First-principles data

* adsorbed layer of nitrogen atoms on ScSi(010) (Sc/Si-terminated, unit cell with c < a < b), A = 1.16 nm²: r2SCAN+rVV10//rev-vdW-DF2 (remark: not checked against measurements; lies above a mixture of thinner and denser layers in rev-vdW-DF2) adlayer formation energy per adsorbate at 3.4/nm², with gas-phase N2 as the reference state -1.28 eV, adlayer formation energy per adsorbate at 5.2/nm², with gas-phase N2 as the reference state -1.23 eV
* I overlayer of adatoms on Al-terminated RuAl(100), A = 1.07 nm²: optB88-vdW//rev-vdW-DF2 (remark: not checked against measurements) adlayer formation energy per adsorbate at 0.9/nm², with gas-phase I2 as the reference state -2.06 eV, adlayer formation energy per adsorbate at 1.9/nm², with gas-phase I2 as the reference state -2.02 eV, adlayer formation energy per adsorbate at 2.8/nm², with gas-phase I2 as the reference state -2.01 eV, adlayer formation energy per adsorbate at 3.7/nm², with gas-phase I2 as the reference state -1.99 eV, adlayer formation energy per adsorbate at 4.7/nm², with gas-phase I2 as the reference state -1.93 eV, adlayer formation energy per adsorbate at 5.6/nm², with gas-phase I2 as the reference state -1.87 eV
* SiCl adlayer on the Ni/Si-terminated NiSi(010) surface (b < a < c), A = 1.16 nm²: r2SCAN+rVV10//rev-vdW-DF2 (remark: not checked against measurements; the surface itself rearranges) integral formation energy per adsorbate at 10.4 nm⁻² coverage, vs. SiH4(g), HCl(g) and H2(g) -1.34 eV
* an adlayer of SiF on Si-terminated C54-TiSi2(111), 1.36 nm² cell: RPBE//rev-vdW-DF2 (remark: not checked against measurements) integral formation energy per adsorbate at 0.7 nm⁻² coverage, vs. HF(g), SiH4(g) and H2(g) -0.70 eV, integral formation energy per adsorbate at 8.8 nm⁻² coverage, vs. HF(g), SiH4(g) and H2(g) -1.00 eV